Computed values

crystal; space group; system; functional; remark; result
Cd2Sn2SbAs3; C2; -; HSE06 hybrid DFT; -; "computed smallest valence-to-conduction band separation at the same k-point 0.18 eV; computed SOC-corrected band gap 0.05 eV"
(1 1 4)-oriented tetragonal Fe7 Ga1 surface; I4/mmm; -; r2SCAN meta-GGA; -; vacuum work function 4.76 eV
tetragonal Cu1 Mo1 Ti2; P4/mmm; neutral Mo vacancy (V_Mo); r2SCAN meta-GGA; -; vacancy-induced change in total magnetic moment 0.00 μB
trigonal BaCHF2; P-3; -; r²SCAN+rVV10; -; K_0 53 GPa
ThRu2P2; Pnma; (201) surface; r2SCAN meta-GGA; -; surface energy σ 1.70 J m-2
(0 1 0)-oriented monoclinic Ca1 La1 Ni1 O6 Ta1 surface; Pc; against: GaAs; band alignment (HSE06, as a correction to r²SCAN+U); about 0.4 eV less on a face of like energy; conduction-band discontinuity ΔE_C with respect to GaAs (HSE06 hybrid functional) 2.04 eV
tetragonal O7 Si2 W1; P42212; -; HSE06 hybrid DFT; -; computed smallest valence-to-conduction band separation at the same k-point 4.89 eV
(10-10)-oriented trigonal Al14 Mg3 O24 surface; P-3m1; -; r2SCAN meta-GGA; -; ionisation energy 6.46 eV